Simulation summary

OH-terminated amorphous SiO2 (4.1 OH nm⁻²), etch step (*O)2Si(OH)2 + H2O(g) → (*O)Si(OH)3 + *OH (H2O breaking the Si-O back bond, with a neighbouring group of the surface as the proton's relay; once the site has reacted with 1 H2O), initial d(Si-O) = 1.61, 1.63, 1.63, 1.63 Å at the reacting Si, 1.63 Å bond broken, cell area 1.45 nm²
functional: r2SCAN+rVV10
remark: one patch of a glass that a learned potential made; one site of one small amorphous model; the surface is metastable, as it has a lower form; charges from the smooth valence density
total Bader charge of the gas-derived atoms at the transition state: -0.07 e
summed Bader partial charge of the atoms supplied by the gas (after reaction, before product desorption): -0.11 e